| compound | case | functional | remark | RMS field spread σ$_B$ of the whole In, Ga and H EPR hyperfine pattern about its center of gravity [mT] | residual In, Ga and H hyperfine-induced ESR width without the dominant nucleus (SD of the full spectrum about its centre) [mT] | participation ratio P of the spin distribution (~170-atom cell, whole cell = 1) |
|---|---|---|---|---|---|---|
| InGaZnO$_4$ in the amorphous state | O vacancy (charge +1; the missing O was bonded to 2 In, 1 Ga and 1 Zn; nearest metals In at 1.8 Å, In at 2.1 Å, Ga at 2.1 Å, Zn at 2.7 Å and In at 3.1 Å) | r²SCAN | not checked against measurements; a learned potential made the glass | 283.4 | 128.7 | 0.061 |